PBEsol run on In5AlAs4Sb2 (Pmm2, #25) finished: ΔEf = -0.2 eV/atom
GW (G₀W₀@PBEsol) run on hcp Ru (P63/mmc), +1.6% biaxial strain in the (0001) plane finished: N(E) within ~0.2 eV of EF = 0.770 states/eV per atom, average electron speed at the Fermi level = 6.588 10⁵ m/s
r2SCAN run on Ti6PtIn (Pm-3), at 3 GPa finished: unit-cell parameter a = 5.086 Å, mass density = 7.538 g cm⁻³, average nearest-neighbor distance = 2.541 Å, shortest In nearest-neighbour distance = 2.866 Å, longest In–X distance (X = first-shell neighbor) = 2.866 Å, relative change in volume ΔV/V0 = -2.053 %
r2SCAN run on NaTiHfTe4 (Cm, #8) finished: N(E) within ~0.2 eV of EF = 0.620 states/eV per atom